Simulation summary

Formula, Symmetry, Method, Remark, Highest optical phonon frequency at Γ [cm⁻¹]
C17Fe5PdO16, "P-1, #2", rVV10, without LO-TO splitting, 2054
ordered Zn0.5Hg0.5Se0.25Te0.75, "P3m1, #156", MACE-MPA-0 (machine-learned potential), without LO-TO splitting, 175
GeHf5N8, "F-43m, #216", PBEsol, without LO-TO splitting, 820
Nb2BiS6, "C2/m, #12", MACE-MPA-0 (machine-learned potential), doubtful: it relaxed to a cell whose proportions differ from the given one's by over 8%; without LO-TO splitting, 328